According to r2SCAN meta-GGA, Mg3Pt2Au (P4/mmm) ((110) plane strained biaxially by +0.75%) has a density of states within about 0.2 eV of the Fermi level of 0.234 states/eV per atom, an energy relative to the unstrained cell of 0.949 meV/atom and a mean in-plane stress, positive in tension of 1.228 GPa.
At the r2SCAN-L level, Sn2S3Se (P-1) ((100) plane strained biaxially by -0.8%) shows a calculated smallest direct gap of 1.165 eV.
According to DFT (PBEsol), MgMn2Se2Te (Imm2) (remark: not the ground state) has a magnetic moment of 1.67 μB/atom.
At the r2SCAN meta-GGA level, GeSi6C (P3m1) ((0001) plane strained biaxially by +0.5%) shows a lattice constant a of 3.692 Å, a lattice constant c of 12.29 Å, a density of 2.898 g/cm³, a mean distance to the nearest neighbour of 2.222 Å, a shortest distance from Si to its first shell of neighbours of 2.200 Å and a longest distance from Si to its first shell of neighbours of 2.363 Å.
According to DFT (PBEsol), CdGeN2 (I-42d) ((001) plane strained biaxially by +0.8%) has an energy relative to the unstrained cell of 0.803 meV/atom and a mean in-plane stress, positive in tension of 1.293 GPa.
At the DFT-LDA level, YCo2Ge2 (I4/mmm) ((001) plane strained biaxially by -1.5%) shows a density of states within about 0.2 eV of the Fermi level of 0.542 states/eV per atom, an energy relative to the unstrained cell of 4.880 meV/atom and a mean in-plane stress, positive in tension of -3.649 GPa.
At the PET-MAD-S 1.6 (machine-learned potential) level, Rb2KI3 (P-3m1) shows a formation energy of -1.85 eV/atom.
At the DFT (PBEsol) level, Cd3Mg3S2Se4 (P3m1) shows a volume of 25.9 Å³/atom.
According to MACE-MPA-0 (machine-learned potential), CoPdCu2N (P4/mmm) (remark: without LO-TO splitting) has a highest zone-center phonon of 514 cm-1.
At the DFT-LDA level, Ta2Pd (Fmmm) shows a volume of 16.1 Å³/atom.
According to DFT-LDA, NaK2F3 (I4/mmm) has a formation energy of -3.10 eV/atom.
At the r2SCAN meta-GGA level, Cd2GeO4 (C2/m) (remark: doubtful: two programs disagree under PBEsol) shows a static dielectric constant of 22.3.